Within DFT-PBEsol, Co2GeSi in P21/m is found to have a mean distance from the Co site to its 10 nearest neighbours of 2.516 Å.
Within DFT-PBEsol, Ni3CoGe2Si2 in Pm, no. 6 is found to have a mean distance from the Co site to its 10 nearest neighbours of 2.491 Å.